Ta4MoSe10 (No. 8) | DFT (r2SCAN) | density of electronic states g(E) within roughly 0.4 eV on either side of the Fermi level: 0.519 states/eV per atom
CaRhGe2 (No. 12), substitutional Cu impurity at the Rh site, sublattice concentration 1/8 | DFT (r2SCAN) | density of electronic states g(E) within roughly 0.4 eV on either side of the Fermi level: 0.439 states/eV per atom
V2Fe3S4 (Cm) | vdW-DF-cx | density of electronic states g(E) within roughly 0.4 eV on either side of the Fermi level: 0.789 states/eV per atom | DOS spin polarization near EF: -15.47 % | highest spin moment of any atom: 1.899 μB
Cu6NbWTe8 (No. 115) | BEEF-vdW | density of electronic states g(E) within roughly 0.4 eV on either side of the Fermi level: 0.584 states/eV per atom